First-principles data

compound	space group	system	method	remark	work function Φ averaged over both faces [eV]
ruthenium monoaluminide (RuAl)	Pm-3m	unsupported 0.78-nm-thick nanosheet with (111) faces, made, 9 atomic layers thick, Al-terminated top and bottom, top side covered with 6.5 ordered N adatoms per nm²	PBEsol on rescaled r²SCAN geometries	this method missed its lab check on elements' work functions	4.49